Computed values

[HISS] GaPtV (I4mm, tetragonal): density of states within about 0.2 eV of the Fermi level = 0.505 states/eV per atom, mean Fermi velocity = 3.041 10⁵ m/s
[LDA] Cr2AlC (chromium aluminum carbide) (R-3m, rhombohedral), (11-20)-oriented surface, 4.2 Å film: density of states within about 0.2 eV of the Fermi level = 0.951 states/eV per atom, spin polarisation near the Fermi level = 15.97 %, largest spin moment on one atom = 2.715 μB
[LDA] D019 AlLa3(0001), 10.7 Å film: density of states within about 0.2 eV of the Fermi level = 1.194 states/eV per atom
[HSE06] Sc5Sb4S (I4/mmm), (110) surface, 5.7 Å film: density of states within about 0.2 eV of the Fermi level = 0.335 states/eV per atom
[PBEsol] TaMo2CN2 (P-6m2), (11-20) surface, 7.2 Å film: density of states within about 0.2 eV of the Fermi level = 0.493 states/eV per atom
[PBEsol] Ni3Cu5In4 (P-3m1), (10-10) surface, 7.4 Å film: density of states within about 0.2 eV of the Fermi level = 0.568 states/eV per atom
[PBEsol] MoW2Nb (Immm, orthorhombic): density of states within about 0.2 eV of the Fermi level = 0.429 states/eV per atom, mean Fermi velocity = 7.652 10⁵ m/s, shear modulus (Hill average) = 124.3 GPa, Young's modulus (Hill average) = 324.3 GPa, Poisson's ratio (Hill average) = 0.305, longitudinal speed of sound in a polycrystal = 5.532 km/s
[r²SCAN] Ag3Sn (Imm2), (100) surface, 6.3 Å film: density of states within about 0.2 eV of the Fermi level = 0.272 states/eV per atom
[r²SCAN+rVV10] AlNbZrC(11-20) (P-6m2, hexagonal), 7.9 Å film: density of states within about 0.2 eV of the Fermi level = 0.517 states/eV per atom
[r²SCAN] SrNi2Ga2 (P4/nmm), (100) surface, 8.4 Å film: density of states within about 0.2 eV of the Fermi level = 0.540 states/eV per atom
[r²SCAN] Mo2Pd3 (I4/mmm), (110) surface, 5.8 Å film: density of states within about 0.2 eV of the Fermi level = 0.991 states/eV per atom
[HSE06] SnIn2Ni6Sb(11-20) (P-6m2, hexagonal), 6.2 Å film: density of states within about 0.2 eV of the Fermi level = 0.388 states/eV per atom